First-principles data

According to DFT-r2SCAN, Ta6NbRu5 (space group Immm) has a formation enthalpy of -0.37 eV atom⁻¹.

According to DFT-r2SCAN, Ag12ZnSn3 (space group P4/mmm) has a formation enthalpy of 0.04 eV atom⁻¹.

At the DFT-r2SCAN level, monoclinic calcium zinc silicide CaZn₁₁Si (space group C2/m, no. 12) shows a formation enthalpy of -0.09 eV atom⁻¹.

According to r2SCAN+rVV10, C13H16N2O9 (space group P21) has a formation enthalpy of -0.52 eV atom⁻¹.

At the DFT-r2SCAN level, Ti3VAl2 (space group P-3m1) shows a formation enthalpy of -0.34 eV atom⁻¹.

According to DFT-r2SCAN, Ca3Pt2Au (space group P4/mmm) has a formation enthalpy of -0.91 eV atom⁻¹.

According to DFT-r2SCAN, Hf3Zr2Mn (space group Cmmm) has a formation enthalpy of 0.03 eV atom⁻¹.

At the r2SCAN+rVV10 level, monoclinic Zn₂(O₂)F₄ (space group C2/m, no. 12) shows a formation enthalpy of -1.91 eV atom⁻¹.

At the r2SCAN+rVV10 level, triclinic rubidium thallium copper bromide RbTlCuBr₄ (space group P1̄, no. 2) shows a formation enthalpy of -1.00 eV atom⁻¹.

According to r2SCAN+U, monoclinic cerium mercury cobalt fluoride CeHg₂Co₃F₁₂ (space group C2/m, no. 12) has a formation enthalpy of -2.44 eV atom⁻¹.

According to r2SCAN+rVV10, monoclinic samarium holmium bromide SmHoBr₃ (space group C2/m, no. 12) has a formation enthalpy of -1.77 eV atom⁻¹.

At the DFT-r2SCAN level, cubic tantalum gallium antimonide Ta₆GaSb (space group Pm3̄, no. 200) shows a formation enthalpy of -0.14 eV atom⁻¹.